Within SCAN+rVV10, the point defect Ir_V in A15 V3Sn (1 in 24) (remark: doubtful: it includes the strain energy of another functional's geometry) is found to have a substitution energy E_sub of -1.22 eV.
Pd substituting for Pt in SrPtZn [Pnma] (1 in 8) was studied in r2SCAN+SOC (remark: doubtful: it includes the strain energy of another functional's geometry), where its substitution energy E_sub equals 0.48 eV.
Within r²SCAN, the point defect Al_Sn (site 2 of 2) in orthorhombic ordered Sn0.25Si0.25Ge0.5 [Pmc2_1] (1 in 8) (remark: doubtful) is found to have a substitution energy E_sub of -0.18 eV.
The point defect Ge_Cu in chalcopyrite CuInTe2 (1 in 8) was studied in HSE (remark: doubtful: it includes the strain energy of another functional's geometry), where its substitution energy E_sub equals 2.59 eV.
Cu substituting for Pd in CaPd2NiGa4 [R-3m] (1 in 8) was studied in HSE (remark: doubtful), where its substitution energy E_sub equals 1.21 eV.
Within GGA-PBEsol, the point defect Pb_Al (site 1 of 2) in monoclinic ordered In0.6Al0.4P [Cm] (1 in 6) is found to have a substitution energy E_sub of 1.83 eV.
Within DFT-LDA, the point defect Br_Se (3-fold site) in monoclinic Sb6Se4Te5 [C2/m] (1 in 12) (remark: doubtful: it includes the strain energy of another functional's geometry) is found to have a substitution energy E_sub of -0.38 eV.
Within r²SCAN, the point defect Ni_Ir in trigonal IrAg2CuAl4 [P3m1] (1 in 4) is found to have a substitution energy E_sub of 0.87 eV.
Within SOGGA11, the point defect Ag_Co in C15 TiCo2 (1 in 16) is found to have a substitution energy E_sub of 1.72 eV.
The point defect Cd_In in cubic Ba2InReO6 [Fm-3m] (1 in 4) was studied in GGA-PBEsol, where its substitution energy E_sub equals 0.37 eV.
Within r2SCAN+rVV10, Pt substituting for Ni in NbIrNiZn [I-4m2] (1 in 8) is found to have a substitution energy E_sub of -0.66 eV.
Pb substituting for In (site 2 of 3) in Cu4In3Sn [Pmm2] (1 in 12) was studied in AM05 (remark: doubtful: it includes the strain energy of another functional's geometry), where its substitution energy E_sub equals 0.37 eV.
Mn substituting for Fe in SrLaFeSnO6 [Pc] (1 in 4) was studied in GGA-PBEsol (remark: not the ground state), where its substitution energy E_sub equals -1.10 eV.
The point defect Mn_Mo (site 1 of 2) in tetragonal ordered NbW0.25Mo0.75 [P4/mmm] (1 in 12) was studied in GGA-PBEsol, where its substitution energy E_sub equals 0.22 eV.
C substituting for Ge in GeS2 [I-42d] (1 in 10) was studied in r²SCAN, where its substitution energy E_sub equals 3.05 eV.
Within GGA-PBEsol, Zn substituting for Mg (10-fold site) in BaMg9Al3 [C2/m] (1 in 36) is found to have a substitution energy E_sub of -0.23 eV.